DFT results

Cu adatom on a free-standing 1H-MoSe2 monolayer containing a single top-layer Se vacancy, at the first-order saddle point of the penetration path / r2SCAN+rVV10 / distortion energy of the sheet: 2.54 eV
a-Si3N4 with 4.3 NH2/nm² and 4.3 NH/nm², reaction N-H* + Mo(MeCp)(CO)2(NO) → N-Mo(CO)2(NO)* + MeCpH (Mo(MeCp)(CO)2(NO) = dicarbonyl(methylcyclopentadienyl)(nitrosyl)molybdenum) at a full inhibitor layer of acetylacetone (enol) (bound by Hacac + NH2* → C5H7O2* + NH3; 3.4 per nm²), less one molecule per cell,, in-plane cell area 1.16 nm² / r2SCAN+rVV10 (remark: not checked against measurements; its edge-sharing tetrahedra may be unusually reactive; one patch of a glass that a learned potential made; the slab has a lower form) / ΔE_rxn (separated reactants → adsorbed products): 1.22 eV
H interstitial near the amorphous Al2O3/amorphous InGaZnO4 interface, within amorphous Al2O3, 5.2 Å off interface 2, attached to 1 O in charge state q = +1, to 3 Al in charge state q = -1, electron chemical potential at the VBM of a-InGaZnO4, H2 molecules as reference / r²SCAN (remark: one site in one model; its depth differs with its charge; not checked against measurements) / E_f (q = -1): 3.74 eV
pristine (100) surface of TiN, reaction [C6H6N]* + Hf(NMe2)4 → NMe2* + [C6H6N]Hf(NMe2)3 (Hf(NMe2)4 = tetrakis(dimethylamido)hafnium) at a full inhibitor layer of aniline (bound by aniline → C6H6N* + ½ H2; 4.5 per nm²), in-plane cell area 1.78 nm² / optB88-vdW//r2SCAN+rVV10 (remark: not checked against measurements; from a constrained structure, not a true saddle; its electronic state is in doubt) / transition-state energy relative to the adsorbed state: 4.40 eV